crystal, case, functional, remark, base-10 logarithm of the unimolecular rate constant from the adsorbed state in s⁻¹ at 250 °C
methylated amorphous SiO2 with 2.8 Si-CH3/nm² and 1.4 OH/nm² (model of SiOCH), "reaction O-H* + Ru(chd)(CO)3 → O-Ru(CO)3(chd·H)* (Ru(chd)(CO)3 = tricarbonyl(1,3-cyclohexadiene)ruthenium) at a full inhibitor layer of (dimethylamino)trimethylsilane (bound by SiMe3(NMe2) + H* → SiC3H9* + C2H7N; 0.7 per nm²), in-plane cell area 1.45 nm², pressure of the gas 10 Pa", transition-state theory on ωB97M-V//r²SCAN+rVV10, "not checked against measurements; from a constrained structure, not a true saddle; one patch of a glass that a learned potential made; the slab may have a lower form; with estimated vibrations", -27.4
"amorphous Si3N4 film surface with NH2 and NH site densities of 4.3 and 4.3 nm⁻², respectively", "reaction [C7H5O2]* + Ru(EtCp)2 → EtCp* + [C7H5O2]Ru(EtCp) (Ru(EtCp)2 = bis(ethylcyclopentadienyl)ruthenium) at a full inhibitor layer of benzoic acid (bound by PhCOOH + NH2* → C7H5O2* + NH3; 4.3 per nm²), in-plane cell area 1.16 nm², pressure of the gas 10 Pa", transition-state theory on rev-vdW-DF2//r²SCAN+rVV10, "not checked against measurements; from a constrained structure, not a true saddle; its edge-sharing tetrahedra may be unusually reactive; one patch of a glass that a learned potential made; the slab has a lower form; with estimated vibrations", -91.0